Simulation summary

1. NdMo2SbO9 (space group C2/c): r2SCAN mean atomic volume 17 Å3/atom
2. PuAgLi₂Cl₈ (space group P1̄): r2SCAN+rVV10 shifted to the HSE06 gap zero-frequency electronic refractive index 2.20, electronic dielectric constant 4.85, refractive index n (λ = 589 nm) 2.20, Δn(λ → ∞) 0.738, birefringence value (Δn) at λ = 589 nm 0.457, lowest photon energy with direct absorption coefficient α_dir ≥ 1 μm⁻¹ 1.58 eV
3. AgCuPt (space group P3m1): r2SCAN electronic density of states N(EF) with SO coupling 0.36 per eV per atom
4. Ga₄Pd₃Y₂ (space group Cmce): r2SCAN unscreened Drude plasma energy 3.23 eV, lowest of the three principal unscreened plasma energies 2.82 eV, energy of the lowest plasmon mode 13.71 eV, localised surface plasmon Q factor (−ε1/ε2) for 633 nm light 0.69, solar absorptance at zero transmittance 35 %, visible light transmittance of a 10 nm film 35 %
5. Ga₂ZnRh₂Mg (space group P3̄m1): r2SCAN formation enthalpy -0.5 eV atom⁻¹
6. Cs₃B₁₃H₁₆ (space group P23): r2SCAN average Cs Bader charge 0.90 e, average B Bader charge 0.61 e, average H Bader charge -0.67 e
7. Cu(SCN)₂ (copper(II) thiocyanate) (space group P1̄): r2SCAN+rVV10 3d orbital population per Cu atom (occupied states) 9.4, occupied Cu 3d band center relative to the valence band maximum -2.56 eV, 2p orbital population per C atom (occupied states) 2.1, occupied C 2p band center relative to the valence band maximum -4.62 eV, 2p orbital population per N atom (occupied states) 3.8, occupied N 2p band center relative to the valence band maximum -4.52 eV
8. ZnCu₃Sr₂Sb₄ (space group P4̄m2): r2SCAN imaginary part of the interband dielectric function at 3 eV 16, imaginary part of the interband dielectric function at 5 eV 7.4